According to r²SCAN, lutetium cobalt boride (LuCo2B2) [No. 70] has a crystal density of 9.084 g/cm^3, a mean nearest-neighbour (NN) spacing of 2.083 Å, a cell length a of 5.464 Å, a cell length b of 8.523 Å, a length of lattice vector c of 9.874 Å and an average distance from the Lu site to its 18 nearest neighbors of 2.931 Å.
At the HSE06 level, indium gallium aluminum antimonide (InGa2Al2Sb5) [No. 119] shows a crystal density of 5.028 g/cm^3, a mean nearest-neighbour (NN) spacing of 2.686 Å, a cell length a of 4.414 Å, a length of lattice vector c of 31.09 Å and an average distance from the Sb site to its 4 nearest neighbors of 2.700 Å.